First-principles data

r²SCAN+rVV10 gives monoclinic ordered Rb1.5K0.5NpTe3 [C2/m, monoclinic] an electron mass (at 7° from the normal to the bc plane) of 40 m_e. r²SCAN+rVV10 gives trigonal Pu3SeBr7 [P3m1, trigonal] an electron mass (in the ab plane) of 33 m_e and an electron mass (along c) of 33 m_e. r²SCAN+U gives NaTi2Cl6 [C2/m] an electron mass (along a) of 4.7 m_e and an electron mass (along b) of 5.8 m_e. r2SCAN gives orthorhombic LiTlPdO4 [Imma, orthorhombic] an electron mass (along c) of 0.59 m_e, an electron mass (along b) of 0.75 m_e and an electron mass (along a) of 0.90 m_e. r²SCAN+rVV10 predicts that monoclinic C14H10N2OS [Pc, monoclinic] has an electron mass (along b) of 1.4 m_e, an electron mass (at 13° from the normal to the bc plane) of 2.9 m_e and an electron mass (at 13° from c) of 42 m_e. r²SCAN+rVV10 predicts that CsHgGa2I8 [P-3] has an electron mass (in the ab plane) of 0.76 m_e and an electron mass (along c) of 0.33 m_e. r²SCAN+rVV10 predicts that monoclinic AgZrCl5 [C2/c, monoclinic] has an electron mass (along c) of 0.86 m_e, an electron mass (along b) of 1.0 m_e and an electron mass (normal to the bc plane) of 20 m_e. r²SCAN+U gives monoclinic AgTi(SO4)2 [C2/m, monoclinic] an electron mass (along a) of 9.0 m_e and an electron mass (along b) of 19 m_e. r²SCAN+rVV10 gives triclinic C13H11ClN2O7 [P-1, triclinic] an electron mass (at 17° from a) of 5.6 m_e, an electron mass (at 8° from b) of 18 m_e and an electron mass (at 3° from the normal to the ab plane) of 32 m_e. r²SCAN+rVV10 predicts that tetragonal Li2BaSnTe4 [I-42m, tetragonal] has an electron mass (in the ab plane) of 0.36 m_e and an electron mass (along c) of 0.29 m_e. r²SCAN+rVV10 gives triclinic C11H13N2O2PS [P-1, triclinic] an electron mass (at 13° from [1−1−1]) of 14 m_e, an electron mass (at 12° from [01−1]) of 23 m_e and an electron mass (at 5° from a) of 48 m_e. r2SCAN gives NaUO2(BO3) [Pbcm] an electron mass (along c) of 11 m_e and an electron mass (along b) of 36 m_e. r2SCAN predicts that orthorhombic LiZrSbS4 [Imma, orthorhombic] has an electron mass (along a) of 0.33 m_e, an electron mass (along b) of 0.98 m_e and an electron mass (along c) of 11 m_e. r²SCAN+rVV10 gives rhombohedral FrK2Ag3P2 [R-3m, rhombohedral] an electron mass (in the ab plane) of 0.24 m_e and an electron mass (along c) of 0.41 m_e. r2SCAN gives triclinic La2(SeO3)3 (lanthanum(III) selenite) [P-1, triclinic] an electron mass (at 9° from [111]) of 2.9 m_e, an electron mass (at 15° from [10−1]) of 4.5 m_e and an electron mass (at 12° from [1−10]) of 5.7 m_e. r2SCAN predicts that monoclinic CuSnTeO6 [C2/c, monoclinic] has an electron mass (at 28° from [10−1]) of 15 m_e, an electron mass (at 3° from [101]) of 30 m_e and an electron mass (along b) of 39 m_e. r2SCAN gives rhombohedral BaNb2O3(PO4)2 [R-3m, rhombohedral] an electron mass (in the ab plane) of 0.73 m_e and an electron mass (along c) of 21 m_e. r²SCAN+U predicts that SrMn3(P2O7)2 [P21/c] has an electron mass (at 7° from a) of 0.47 m_e, an electron mass (at 7° from the normal to the ab plane) of 0.50 m_e and an electron mass (along b) of 0.52 m_e. r²SCAN+rVV10 predicts that monoclinic Cu2GeF8 [C2/m, monoclinic] has an electron mass (along a) of 15 m_e and an electron mass (along b) of 30 m_e. r²SCAN+rVV10 gives triclinic C10H8BCl2N2 [P-1, triclinic] an electron mass (at 4° from [1−10]) of 1.4 m_e, an electron mass (at 17° from [11−1]) of 8.2 m_e and an electron mass (at 11° from [111]) of 17 m_e. r2SCAN predicts that monoclinic aluminum orthoniobate has an electron mass (along b) of 0.69 m_e and an electron mass (at 30° from the normal to the ab plane) of 2.0 m_e. r2SCAN predicts that HfTeO5 [C2/c] has an electron mass (normal to the bc plane) of 0.35 m_e, an electron mass (along b) of 0.64 m_e and an electron mass (along c) of 1.2 m_e. r²SCAN+rVV10 gives orthorhombic Ra2CdAs2 [Cmc21, orthorhombic] an electron mass (along b) of 0.11 m_e, an electron mass (along c) of 0.14 m_e and an electron mass (along a) of 0.14 m_e. r²SCAN+rVV10 gives rhombohedral CsGaAl2Cl8 [R-3, rhombohedral] an electron mass (in the ab plane) of 0.67 m_e and an electron mass (along c) of 1.1 m_e.